DD-r²SCAN predicts that mercury on the aluminum site in α-alumina (R-3c, #167) (net spin 1 μB at charge +2 and 2 μB at charge +1) has a (+2/+1) thermodynamic transition level above the valence band edge of 1.03 eV and a (+2/+1) thermodynamic transition level below the conduction band edge of 9.12 eV.
hybrid DFT (HSE06) predicts that Be on Al's site next to Ti on Al's site in wurtzite AlN (P63mc) (in its lowest form at each charge) (remark: its two charges lie on unlike sites or axes; not checked against measurements) has a (+1/0) thermodynamic transition level above the valence band edge of 0.40 eV, a shift per unit pressure of the (+1/0) defect level measured from the valence band edge, ET − EV of -18 meV/GPa and a pressure coefficient of the (+1/0) transition level relative to the conduction band, as depth below the CBM of 62 meV/GPa.
DFT (r2SCAN) gives Mn on Ga's site next to a vacancy of N in wurtzite GaN (P63mc) (in its lowest form at each charge) (remark: not checked against measurements) a (+1/0) thermodynamic transition level above the valence band edge of 0.61 eV, a shift per unit pressure of the (+1/0) defect level measured from the valence band edge, ET − EV of -2 meV/GPa and a pressure coefficient of the (+1/0) transition level relative to the conduction band, as depth below the CBM of 37 meV/GPa.
hybrid DFT (HSE06) gives Sn_W with adjacent adsorbed H in monolayer 2H-WSe2 without substrate (remark: the same atoms are lower as another defect; such values missed their lab check) a (+1/0) thermodynamic transition level above the valence band edge of 0.29 eV, a donor ionization energy (+1/0) of 1.78 eV, a charge-state transition energy E(+1/0) on the absolute vacuum scale of -5.18 eV, an acceptor ionization energy (0/-1) of 1.06 eV, a (0/-1) thermodynamic transition level below the conduction band edge of 1.02 eV and a charge-state transition energy E(0/-1) on the absolute vacuum scale of -4.41 eV.
DD-r²SCAN predicts that carbon on the oxygen site in monoclinic zirconia (P21/c, #14) (on the O site with 3 Zr neighbours at a mean 2.09 Å, net spin 0 μB at charge +6 and 1 μB at charge +5) (remark: it has rearranged away from the named sites; one charge is never the lowest (negative U); an unsure charge correction) has a (+6/+5) thermodynamic transition level above the valence band edge of 3.32 eV and a (+6/+5) thermodynamic transition level below the conduction band edge of 2.69 eV.
r²SCAN with HSE06 band edges + a hydrogenic model with r²SCAN's band mass gives lithium on the zinc site in Zn7MgSe8 (F-43m, #216) (an ordered alloy, on the 4b site with 4 Se neighbours at a mean 2.47 Å) (remark: the host's gap may be too narrow; this method missed its lab check) an acceptor ionization energy (0/-1) of 0.13 eV and a (0/-1) thermodynamic transition level below the conduction band edge of 2.37 eV.
DD-r²SCAN gives a vacancy on the silicon sublattice complexed with antisite carbon on the silicon sublattice in 4H-silicon carbide (in its lowest form at each charge) (remark: the spin is unsure; not checked against measurements) a (-1/-2) thermodynamic transition level above the valence band edge of 2.53 eV, a shift per unit pressure of the (-1/-2) defect level measured from the valence band edge, ET − EV of 6 meV/GPa and a pressure coefficient of the (-1/-2) transition level relative to the conduction band, as depth below the CBM of -3 meV/GPa.
G0W0@r²SCAN + r²SCAN relaxation energies predicts that fluorine in an interstitial position in ferroelectric lithium niobate (remark: a lower state may be missing; the guest may have taken a host atom's site; the host's gap is unsure; the carriers probably lie mostly on the host's atoms; not converged with the cell's size; not checked against measurements) has a (+2/+1) thermodynamic transition level above the valence band edge of 1.29 eV.
DD-RSH-CAM predicts that Ta on Ga's site in Ga7AlAs8 (F-43m) (an ordered alloy, on the 4a site with 4 As neighbours at a mean 2.46 Å) (remark: spin-orbit coupling matters here, and is left out; less sure for a partly filled d or f shell; a charge may not be stable) has a (+2/+1) thermodynamic transition level above the valence band edge of 0.21 eV and a (+2/+1) thermodynamic transition level below the conduction band edge of 1.50 eV.
DFT (r2SCAN) predicts that fluorine in an interstitial position complexed with selenium at a substitutional site in silicon (Si) (net spin 0 μB at charge +1 and 1 μB at charge 0) (remark: it has rearranged away from the named sites; depends on the cell's size; this method missed its lab check) has a (+1/0) thermodynamic transition level above the valence band edge of 0.73 eV and a donor ionization energy (+1/0) of 0.05 eV.
hybrid DFT (HSE06) predicts that palladium in an interstitial position in Al7BN8 (Cm, #8) (an ordered alloy) (remark: a lower state may be missing; less sure for a partly filled d or f shell; the host's gap may be too narrow; this method missed its lab check) has a (+2/+1) thermodynamic transition level above the valence band edge of 0.71 eV, a (+2/+1) thermodynamic transition level below the conduction band edge of 4.34 eV, a (+1/0) thermodynamic transition level above the valence band edge of 1.49 eV and a donor ionization energy (+1/0) of 3.56 eV.
hybrid DFT (HSE06) predicts that iron on the yttrium site in rhombohedral yttrium oxyfluoride (R-3m, #166) (remark: less sure for a partly filled d or f shell; the host's gap may be too narrow; this method missed its lab check) has an acceptor ionization energy (0/-1) of 3.65 eV, a (0/-1) thermodynamic transition level below the conduction band edge of 2.99 eV, a (-1/-2) thermodynamic transition level above the valence band edge of 5.92 eV and a (-1/-2) thermodynamic transition level below the conduction band edge of 0.71 eV.